ScCuO2, (11-20) film, about 10 Å thick
functional: r²SCAN
electron affinity: 1.7 eV

Cu$_{2}$Si (space group P$\bar{6}$2m)
functional: r²SCAN
density of states within about 0.4 eV of the Fermi level: 0.245 states/eV per atom

Br$_{2}$Cl$_{6}$MoW (space group Imm2)
functional: optB86b-vdW
remark: doubtful: it includes the strain energy of another functional's geometry
energy of mixing from WCl3Br and MoCl3Br in the Immm structure: -4.100 meV/atom

Fe$_{6}$Ge$_{4}$Mg(0001) slab (space group R$\bar{3}$m), 6.5 Å film
functional: PBEsol
work function: 4.8 eV

In$_{2}$PdSc, (001) surface slab, about 11 Å thick (on the ordered crystal's own axes), with Mg for the outermost In
functional: optB88-vdW
density of states within about 0.2 eV of the Fermi level: 0.687 states/eV per atom

BeCu2SnTe4 (space group I-4), As substituting for Te, 1 in 16
functional: r²SCAN
lattice constant a: 5.975 Å
lattice constant c: 11.93 Å
mean distance from the doped site to its 4 nearest neighbours: 2.395 Å
change in volume per atom: -1.667 %

HfNbSnTi(110) slab (space group P4mm), 12.3 Å film
functional: OFR2
remark: doubtful: it includes the strain energy of another functional's geometry
surface energy: 1.7 J/m²

Ge$_{2}$SiTi$_{5}$ (space group Fmmm), point defect $\mathrm{In_{Si}}$, 1 in 4
functional: PBEsol
density of states within about 0.4 eV of the Fermi level: 1.055 states/eV per atom

BiGaO$_{3}$ (space group Pmc2$_{1}$), point defect $\mathrm{Sn_{Bi}}$, 1 in 6
functional: HSE06
remark: doubtful
computed widest gap near the Fermi level: 1.307 eV

AgGa$_{4}$Zn$_{7}$ (space group P$\bar{3}$m1), point defect $\mathrm{V_{Zn}}^{0}$ (site 2 of 4), 48-atom cell
functional: HSE03
density of states within about 0.4 eV of the Fermi level: 0.300 states/eV per atom

AgAu$_{2}$Ca$_{2}$In$_{3}$Y(010) slab (space group Amm2), 6.8 Å film
functional: r²SCAN
density of states within about 0.2 eV of the Fermi level: 0.725 states/eV per atom

Ir$_{3}$NbY$_{2}$ (space group P6$_{3}$/mmc), point defect $\mathrm{Ta_{Nb}}$, 1 in 6
functional: HSE06
density of states within about 0.4 eV of the Fermi level: 0.518 states/eV per atom

Ga$_{6}$Ti (space group P6$_{3}$/mmc), point defect $\mathrm{Sc_{Ti}}$, 1 in 6
functional: HSE06
density of states within about 0.4 eV of the Fermi level: 0.317 states/eV per atom

AsC$_{2}$GeZr$_{4}$, (11$\bar{2}$0) surface slab, about 8 Å thick, with Ti for the outermost Zr
functional: HSE06
computed band gap: 0.0 eV

Al$_{4}$BaO$_{7}$ (space group P6$_{3}$/m)
functional: MACE-MPA-0 (machine-learned potential)
elastic constant C44: 76.39 GPa
highest zone-centre vibration of the computed cell: 828.8 cm⁻¹
Poisson's ratio (Hill average): 0.269
longitudinal speed of sound in a polycrystal: 7.865 km/s
transverse speed of sound in a polycrystal: 4.423 km/s
elastic Debye temperature: 640.5 K

InSSe$_{2}$Y (space group Cm)
functional: r²SCAN+D3(BJ)
formation energy: -1.5 eV per atom

NiCu3 (space group P4/mmm)
functional: PBEsol
volume: 11 Å³ per atom

Pd$_{8}$PtSn$_{2}$ (space group Immm)
functional: r²SCAN+SOC
remark: doubtful: it includes the strain energy of another functional's geometry
formation energy: -0.3 eV per atom

β′-MoO3 (space group P21/c), Mg substituting for Mo (site 1 of 2), 1 in 8
functional: PBEsol
remark: doubtful: the cell isn't fully relaxed
net spin moment of the cell: 3.146 μB
largest spin moment on one atom: 1.008 μB

AuLaS$_{2}$(10$\bar{1}$0) slab (space group R$\bar{3}$m), 7.7 Å film
functional: HSE06
surface energy: 0.7 J/m²

Ge$_{2}$Pd$_{7}$Sn(100) slab (space group I4/mmm), 6.0 Å film
functional: rev-vdW-DF2
remark: doubtful: it includes the strain energy of another functional's geometry
surface energy: 1.4 J/m²

Ag$_{4}$As$_{3}$Ba$_{2}$Bi (space group P$\bar{4}$m2), point defect $\mathrm{Ag_{i}}^{0}$, 30-atom cell, from the pure elements
functional: r²SCAN+SOC
remark: doubtful: it includes the strain energy of another functional's geometry
formation energy: 1.3 eV

CSi$_{5}$Sn$_{2}$(010) slab (space group Cm), 9.6 Å film
functional: LDA
density of states within about 0.2 eV of the Fermi level: 0.249 states/eV per atom

S$_{5}$Sb$_{8}$SeTe$_{6}$ (space group Cm)
functional: rev-vdW-DF2
density: 5.752 g/cm³
mean distance to the nearest neighbour: 2.834 Å
lattice constant a: 38.76 Å
lattice constant b: 4.123 Å
lattice constant c: 7.163 Å
β of the conventional cell: 93.41 °